- gas-phase reaction AsH2(tBu) + HF → AsH2F + isobutane: transition-state theory on r2SCAN-D4//PBE0-D3(BJ) (remark: not checked against measurements; the barrier from the reactants' complex may be much higher) log10(k′/s⁻¹), with k′ the pseudo-first-order rate constant at 100 Pa co-reactant and 200 °C -19.6, log10(k′/s⁻¹), with k′ the pseudo-first-order rate constant at 100 Pa co-reactant and 300 °C -15.6, log10(k′/s⁻¹), with k′ the pseudo-first-order rate constant at 100 Pa co-reactant and 400 °C -12.9
- scandium germanide (ScGe$_2$) (Cmcm, orthorhombic): DFT-PBEsol (remark: not checked against measurements) total Fermi surface area, summed over both spins 24.5 Å⁻², average carrier speed at the Fermi level 7.90 ×10⁵ m/s, density of states at the Fermi level 0.374 states/(eV atom)
- the transition state for diffusion of O into the Cu(111) surface, 2.0 O atoms/nm², between its most stable site on the surface and that up to 2.15 Å deep: rev-vdW-DF2 smaller of the two oxygen normal-mode frequencies transverse to the reaction path with the host immobilized 569 cm⁻¹, higher frequency of the two O modes orthogonal to the reaction coordinate in a rigid host 571 cm⁻¹
- Ge-Si oxidation reaction of Ge(OH)$_3$-SiH$_3$ (a molecular model of SiGe) with aqueous peroxyacetic acid, 3 further explicit waters, etchant at 1 mol/L, multistep oxidation: ωB97M-V/SMD//B3LYP-D4 (remark: this method missed its lab check; ωB97M-V's barriers for Ge and SiGe are far above those from measured etch rates) Gibbs free energy barrier at 25 °C (largest rise from the reactants or any preceding minimum) 75.3 kJ/mol, log₁₀(k$_{TST}$/s⁻¹) per bond (25 °C, [etchant] = 1 M) -0.4, log_10 of the second-order transition-state theory rate constant per bond in M⁻¹ s⁻¹ (25 °C, dilute limit) -0.4
- Al at the Σ9 (221)[1$\bar{1}$0] symmetric tilt grain boundary in fcc Ir, substituting for Ir, 4.51 solute atoms per nm²: r2SCAN + Landauer transport (remark: this method missed its lab check on pure metals' clean boundaries; may not be converged) added area-specific resistance vs. the undoped boundary 0.338 fΩ m², RA product 0.973 fΩ m², mean electron reflectivity 65.5 %, Landauer conductance per unit area 0.6739 ×10¹⁵ S/m²
- reaction ScCpCl* → ScCl* + (Cp)* on Sc/Si-terminated ScSi(010) (axes c < a < b): harmonic transition-state theory on RPBE//rev-vdW-DF2 (remark: the program warned about an electronic state; a much lower path may exist) log10 of the forward rate coefficient in s⁻¹ at 200 °C -2.5, log10 of the forward rate coefficient in s⁻¹ at 300 °C 0.3, log10 of the forward rate coefficient in s⁻¹ at 400 °C 2.3, log10(k$_{rev}$/s⁻¹) at 300 °C, per site at unit coverages 8.2
- gas-phase dissociation GaMe(NH3) → GaMe + NH3: B2GP-PLYP-D3(BJ)//ωB97X-D3(BJ) (remark: not checked against measurements) BDE at 0 K 0.31 eV
- gaseous SnMe2(NH2), name: amidodimethyltin: binary-encounter-Bethe (BEB) theory on Hartree-Fock orbitals with an ωB97M-V threshold (remark: not checked against measurements) Maxwellian EII rate coefficient at kT_e = 2 eV 7.6e-16 m³/s, Maxwellian EII rate coefficient at kT_e = 3 eV 4.3e-15 m³/s, Maxwellian EII rate coefficient at kT_e = 5 eV 2.2e-14 m³/s, Maxwellian EII rate coefficient at kT_e = 10 eV 9.9e-14 m³/s
- corundum (Al$_2$O$_3$), Ge–vacancy complex (Ge$_{Al}$–Va$_{Al}$), charge 0, spin 1, about C1 symmetry, nucleus: O with 3 Al at 1.87 to 1.94 Å, with the most spin, mean of 2 alike: DFT-HSE06 (remark: the ground state is unsure) oxygen-17 hyperfine interaction tensor eigenvalue closest to zero 35.4 MHz, principal component of A(¹⁷O) with the second-largest magnitude 35.6 MHz, ¹⁷O principal hyperfine coupling constant (largest in magnitude) -149 MHz, core spin-polarisation contribution to A$_{iso}$(¹⁷O) 51.5 MHz
- Al substitution for Si at the (110) TB in MnP-type NiSi, one solute atom per 0.68 nm²: DFT-r2SCAN (remark: not checked against measurements; the fracture surfaces are metastable) change in Griffith work of interfacial separation per solute atom (Rice-Wang, negative if embrittling), solute kept at the site where cleavage finds it 0.42 eV, W$_{sep}$(segregated) − W$_{sep}$(clean), as-cleaved solute position 0.10 J/m², E(solute at its as-cleaved free-surface site) − E(solute substituted in bulk NiSi) 0.09 eV
- chd adsorbed on Si-terminated C54-TiSi2(111), chd: 1,3-cyclohexadiene: rev-vdW-DF2 (remark: this method missed its lab check on binding energies) harmonic Gibbs free energy of adsorption at 10 Pa and 200 °C 0.56 eV, harmonic Gibbs free energy of adsorption at 10 Pa and 300 °C 0.84 eV, harmonic Gibbs free energy of adsorption at 10 Pa and 400 °C 1.13 eV
- amorphous HfSiO4, reaction Hf-O + NH3 → Hf-NH2 + H-O of one molecule with one Hf-O bond, at one 1.97 Å bond picked for a low transition state and for a low product, with the attacked Hf bonded to 6 O, and the leaving O to 2 Hf at an angle of 107° to the bond, with the molecule beside it, before it reacts: r2SCAN+rVV10 (remark: a learned potential made the glass; other bonds change too) partial charge of the attacked hafnium from Bader analysis 2.63 e, Bader charge q(O) of the leaving atom -1.20 e, atoms-in-molecules (AIM) net charge of the molecule's nitrogen -1.30 e, Bader charge q(H) of the transferred atom 0.42 e
- fluorinated monoclinic ZrO2(-111), with 18.0 F per nm², reaction ZrBr2* + F* + HBr(g) → ZrBr3* + HF(g) at a top Zr atom (originally bonded to already come out onto the surface, 6.4 Å from its site, and has 6 F), in a rebuilt form of the surface, 1.33 nm² cell: HSE06-D3(BJ)//r2SCAN+rVV10 (remark: not checked against measurements; a state may be metastable; the surface has many rebuilt forms, and lower ones may exist; the surface is metastable, as it has a lower form) ΔE$_{rxn}$ for the ligand-uptake step 0.11 eV
- α-AlF$_3$ (11$\bar{2}$0) surface, reaction Al* + CO(g) → Al(CO)* at a top Al atom (originally bonded to 5 F), 1.39 nm² cell: rev-vdW-DF2//r2SCAN+rVV10 (remark: not checked against measurements) ΔE$_{rxn}$ for the ligand-uptake step -0.75 eV
- 4H-SiC (P6$_3$mc, hexagonal), F interstitial, 4H polytype, charge -1, no free-carrier scattering, 1e20 defects/cm³: PBEsol (partly with r2SCAN force constants) + T-matrix and Boltzmann transport (remark: the same calculation in r2SCAN missed its lab check on dopants that give free carriers; the defect's scattering is probably a little low; from a small supercell, whose images affect the defect strongly) κ$_L$ (⊥ c, 300 K) 305 W m⁻¹ K⁻¹, lattice thermal conductivity along the c axis at 300 K 263 W m⁻¹ K⁻¹
- HfO$_2$ with the monoclinic P21/c structure and dual cation substitution by Sc (3.12%) and Ta (3.12%), stress-free, one quasi-random Hf30ScTaO64 cell: DFT-HSE06 (remark: not checked against measurements) calculated band gap (counting any defect levels) 5.2 eV